1. bare Si(100), with buckled dimers (p(2×2)), band of the rock of CH3 bonded to N (mixed with the rock of CH3 bonded to C; rock of CH2 bonded to C and N; the higher in wavenumber of 2 such; 3 modes per cell) at the reacting site after the step Hf(NEtMe)4 → Hf(NEtMe)3* + NEtMe*, 1.2 nm² cell: DFT (PBEsol) (remark: not checked against measurements; the product may have lower forms; rough, from few k-points) IR intensity per cell summed over both in-plane directions 42 km/mol
2. α-cristobalite SiO2(101) with 4.9 single silanols per nm², band of the antisymmetric C-H stretch of CH2 bonded to two C (one mode per cell) at the reacting site after the step O-H* + Ru(EtCp)(dmpd) → O-Ru(EtCp)* + Hdmpd (dmpd = 2,4-dimethylpentadienyl), 1.6 nm² cell: r2SCAN+rVV10 (remark: not checked against measurements; the product may have lower forms) IR intensity per cell from the dynamic dipole normal to the surface 0.0 km/mol